RuNi2Ga3 in P4/mmm, Al substituting for Ni, 1 in 8
functional: DFT-HSE06
mean density of states in a window of roughly ±0.4 eV centred on EF: 0.273 states/eV per atom

HfZr2Se3Te3, As substituting for Te (site 3 of 3) in a sheet, 1 in 9
functional: DFT-PBEsol
ΔE_sub: 0.83 eV

Rb2CaZn2Se4 in No. 12
functional: DFT-HSE06
atomic volume: 28.6 Å^3/atom

ScZr2Ni2 in P4/mbm, (100) surface, 10.9 Å film
functional: DFT-r2SCAN
mean density of states in a window of roughly ±0.2 eV centred on EF: 0.859 states/eV per atom